Simulation summary

compound	space group	system	functional	remark	result
AgAuO2	P2_1/c, no. 14	F substitutional on O (F_O)	r2SCAN with HSE06 band edges	-	zero-phonon line for hole capture in charge state 0 1.13 eV; reorganisation energy λ for hole capture by a centre of charge 0 0.58 eV; avg. phonon energy (h⁺ capture at q = 0) 15 meV; lower limit on the Huang–Rhys factor for hole capture by a center of charge 0 37.9; classical NMP hole-capture barrier (initial charge state 0) 0.13 eV; vertical emission energy for radiative hole capture by the 0 state 0.55 eV
LaCuOS	P4/nmm	La on Cu's site	r2SCAN with HSE06 band edges	further charges may be stable	unpaired-spin count for q = +2 0.00; unpaired-spin count for q = +1 1; unpaired-spin count for q = -2 0.00; unpaired-spin count for q = -3 1; unpaired-spin count for q = -4 0.00